{"formula": "cobalt monoboride (CoB)", "sg": "Pnma", "case": "P = 5 GPa", "xc": "r2SCAN", "longest Co bond length in the first coordination shell [Å]": 2.117, "change in cell volume [%]": -1.465}
{"formula": "MnFePtNi₉", "sg": "P4mm", "xc": "PBE", "volume [A^3/atom]": 11.6}
{"formula": "BiCuCoSn", "sg": "P3m1", "xc": "PET-OMat-S (machine-learned potential)", "G_Hill [GPa]": 34.92, "VRH Young's modulus [GPa]": 91.63, "second-order elastic constant C11 [GPa]": 122.8, "second-order elastic constant C12 [GPa]": 69.67, "second-order elastic constant C13 [GPa]": 53.95, "second-order elastic constant C33 [GPa]": 130.3}
{"formula": "SnSiC₂", "sg": "P3m1", "case": "(0001)-plane biaxial strain: +2.4%", "xc": "PBE", "electron effective mass [m_e]": 0.39}
{"formula": "CaGd₃Si₈", "sg": "R32", "xc": "PBE+U", "volume [A^3/atom]": 21.0}
{"formula": "Mg₂SSe", "sg": "P4̄m2", "case": "+1.6% strain applied along the [001] axis", "xc": "PBEsol", "ΔE vs. the undeformed cell [meV/atom]": 0.491, "uniaxial tensile stress (negative in compression) [GPa]": 0.428}
{"formula": "W₆Mo", "sg": "R3̄", "case": "(0001)-plane biaxial strain: +1.5%", "xc": "PBE", "remark": "doubtful", "DOS near E_F (about ±0.2 eV) [states/eV per atom]": 0.453}
{"formula": "Ge2Si", "sg": "I4/mmm", "xc": "PBEsol", "formation energy [eV atom⁻¹]": 0.36}
{"formula": "La₄N₂Se₃", "sg": "Pnnm", "case": "keeping the La₄N₂S₃ lattice", "xc": "r²SCAN+D3(BJ)-ATM", "remark": "without LO-TO splitting", "maximum zone-center phonon frequency (no LO-TO splitting) [1/cm]": 523}
{"formula": "CuGaSeTe", "case": "sheet", "xc": "PBEsol", "DOS near E_F (about ±0.2 eV) [states/eV per atom]": 0.584}
{"formula": "Na₂Cr₂Al₂O₇", "sg": "Cc", "xc": "PBE+U", "maximum local spin moment [μ_B]": 2.950}
{"formula": "Na6LiCuS4", "sg": "C2/m", "xc": "PET-MAD-S 1.6 (machine-learned potential)", "G_Hill [GPa]": 15.67, "VRH Young's modulus [GPa]": 39.94}